Calculated properties

normal Si-Si bond near the interface between SiO$_{2}$ and Si$_{0.75}$Ge$_{0.25}$(001) strained to the Si lattice constant, 1.6 Å into the Si0.75Ge0.25 from interface 1, at a site bonded to 1 O + 3 Si by DFT-HSE06 (remark: one site in one model; one charge is only metastable; this method missed its lab check; includes rebonding) -> ΔQ between the relaxed geometries of charge states +2 and +1 6.4 amu^½ Å
wurtzite CoO(0001) with 5.7 bridging OH per nm² (a model of cobalt's native oxide), reaction O-H* + HfCp(OMe)3 → O-Hf(OMe)3* + CpH (HfCp(OMe)3 = (cyclopentadienyl)trimethoxohafnium), 1.40 nm² cell by rev-vdW-DF2//r2SCAN+rVV10 (remark: r2SCAN+rVV10 missed its lab check on barriers; includes a rearrangement of the surface; other bonds change too; this method nearly closes the oxide's gap) -> ΔE‡ (from the adsorbed state) 0.76 eV
amorphous SiO$_{2}$ surface with an OH density of 4.1 nm⁻², MoO2Cl2 adsorbed on a full inhibitor layer of 1,2,4-triazole (bound by triazole + OH* → C2H2N3* + H2O; 3.4 per nm²), 1.45 nm² cell by transition-state theory on optB88-vdW//r2SCAN+rVV10 (remark: not checked against measurements; one patch of a glass that a learned potential made; the slab has a lower form; with estimated vibrations) -> Arrhenius activation energy for molecular desorption (400 °C) 0.96 eV, base-10 logarithm of the rate constant for desorption of the intact molecule in s⁻¹ at 250 °C 8.1, base-10 logarithm of the rate constant for desorption of the intact molecule in s⁻¹ at 400 °C 10.1, base-10 logarithm of the rate constant for desorption of the intact molecule in s⁻¹ at 550 °C 11.4
gaseous GeH2I⁺, singlet, cation of: iodogermyl radical by ωB97X-D3(BJ) -> centre-to-ligand Ge–H distance 1.519 angstrom, Ge-I internuclear distance 2.361 angstrom, θ(H–Ge–H) 122 deg, H-Ge-I bond angle 119 deg
Cu at the Σ11 (113)[1-10] symmetric tilt grain boundary in fcc Ir, one solute atom per 0.86 nm² by RPBE (remark: the same calculation in r2SCAN missed its lab check) -> impurity segregation energy from substitutional solution in bulk iridium, energetically most favourable site (negative if bound) -0.21 eV
the reaction CH2NH* → CH2N* + H* on Al/Sc-terminated Al3Sc(111) by rev-vdW-DF2 (remark: not checked against measurements) -> reaction energy E$_{rxn}$, non-interacting separate adsorbates 0.06 eV
monoclinic ZrO$_{2}$ (No. 14), interstitial C atom, charge +1, spin 1/2, about C1 symmetry, nucleus: C with 2 O at 1.40 Å and 2 Zr at 2.34 to 2.39 Å, part of the defect and with the most spin by DFT-HSE06 (remark: this charge is never the stable one) -> smallest-magnitude principal value of the ¹³C hyperfine tensor 49.9 MHz, A(¹³C) principal value (second largest in magnitude) 51.4 MHz, largest-magnitude principal component of the carbon-13 HFC tensor 235 MHz, core-polarization contribution to the ¹³C isotropic hyperfine coupling constant -67.6 MHz
a-Ga-Zn-O (cation ratio Ga:Zn = 2:1), Ga atom (with a share of the trapped electrons; neighbours O at 1.85, 1.87 and 1.98 Å; nearest metal Ga at 2.60 Å; 1.66 Å from the defect) at an O vacancy (charge 0; the missing O was bonded to 2 Ga and 1 Zn; nearest metals Ga at 1.5 Å, Ga at 1.7 Å, Zn at 2.2 Å, Ga at 3.2 Å and Ga at 3.3 Å) by LAK on r2SCAN geometries (remark: such values missed their lab check; a learned potential made the glass) -> gallium-71 quadrupolar coupling C_Q 24.3 MHz, asymmetry parameter η of the electric field gradient tensor 0.54
clean (110) surface of RuAl, O atom (bonded to C, and to Ru of the surface; one of 3 alike) of intact adsorbed tricarbonyl(2,3-dimethylbutadiene)ruthenium, coverage 1.00 per nm² by r2SCAN ΔSCF on r2SCAN+rVV10 geometries (remark: its lab check passed, but had no case like this; at best metastable, as a reacted form is lower) -> O 1s binding energy (referenced to the Fermi level, calibrated to one measured line) 530.92 eV
pristine Mo(110), reaction Mo(NtBu)2(NMe2)2 → Mo(NtBu)(NMe2)2* + NtBu* (Mo(NtBu)2(NMe2)2 = bis(tert-butylimido)bis(dimethylamido)molybdenum) at a full inhibitor layer of bis(dimethylamino)dimethylsilane (bound by SiMe2(NMe2)2 → SiC6H17N2* + ½ H2; 2.0 per nm²), 1.54 nm² cell by rev-vdW-DF2//r2SCAN+rVV10 (remark: not checked against measurements; from a constrained structure, not a true saddle; its electronic state is in doubt) -> TS energy relative to separated reactants 5.79 eV, ΔE‡ (from the adsorbed state) 6.45 eV, transition-state energy difference between the inhibited and uninhibited surfaces (inhibited − uninhibited, each at its best site) 9.99 eV
the gas-phase dissociative ionization e⁻ + GaMe2Br → GaMe2 + Br⁺ + 2 e⁻ by r2SCAN-D4//ωB97X-D3(BJ) (remark: not checked against measurements) -> thermochemical threshold at 0 K 15.94 eV
one Ru atom on free-standing monolayer 1H-MoSe2 with one Mo vacancy, where it lands, in a periodic sheet of 80 atoms by HSE06+rVV10 on r2SCAN+rVV10 geometries -> highest occupied level relative to vacuum on the atom side -5.26 eV, E$_{LUMO}$ − E$_{vac}$ (atom side) -4.09 eV
gas-phase reaction HfCl4 + SiH3NHSiH3 → Hf(N(SiH3)2)Cl3 + HCl, second reactant: a molecular model of an imide bridge; surface modeled: silicon nitride by ωB97M-V//ωB97X-D3(BJ) (remark: not checked against measurements) -> enthalpy change of the reaction at 298 K 54.7 kJ mol⁻¹, ΔG$_{r}$ at 1 bar and 100 °C 65.1 kJ mol⁻¹, ΔG$_{r}$ at 1 bar and 200 °C 67.9 kJ mol⁻¹, ΔG$_{r}$ at 1 bar and 300 °C 70.7 kJ mol⁻¹, ΔG$_{r}$ at 1 bar and 400 °C 73.4 kJ mol⁻¹
NH3 adsorbed on amorphous Si2N2O with 1.7 NH2, 3.4 OH and 3.4 NH per nm², coverage 0.85 per nm², intact by r2SCAN+rVV10 (remark: one small patch, and a learned potential made the glass; the surface is metastable, as it has a lower form) -> length of the shortest O-H···N H-bond, measured from the surface H atom to the acceptor 1.52 angstrom, maximum adsorption-induced N–H bond length change 0.006 angstrom
CH$_{3}$C(C)C(CH)CH$_{2}$ on Ru(10$\bar{1}$5) by rev-vdW-DF2 (remark: this method missed its lab check) -> formation energy relative to CH$_{4}$(g) and H$_{2}$(g) 4.41 eV
w-AlN:B with B at 16.7% of cation sites, (0001) film at -3% biaxial strain, one quasi-random Al40B8N48 cell, uniform polarization reversal through the layered hexagonal structure by r2SCAN+rVV10 -> transition-state cell volume normalized per cation site 19.30 Å^3, c/a at the transition state 1.776, computed VBM–CBM gap (at the transition state) 3.6 eV